Calculated properties

Crystal & Method & Remark & Density ρ [g/cc] & Modulus of elasticity in tension [GPa] & ⟨CN⟩ & Mean bond length [Å] & Formation energy E_f [eV atom⁻¹] \\
\hline
Te48As26Ge21S5 glass & r2SCAN+rVV10 & a learned potential made the glass & 5.097 & 20.735 & 2.713 & 2.590 & 0.053 \\